- Cu (Fm-3m), cleavage through a sheet of Sn on Cu sites in the (111) plane, 2.01 Sn per nm² or 1 per 9 primitive cells of the plane, neutral cell, cut between atomic planes 2.06 Å apart: PBEsol on rescaled r2SCAN geometries (remark: the same calculation in r2SCAN missed its lab check) E_seg per Sn atom (bulk → relaxed cleavage surface, negative values weaken cohesion) -1.45 eV, relative shift of the relaxed separation work from the pure-crystal value -14.3 %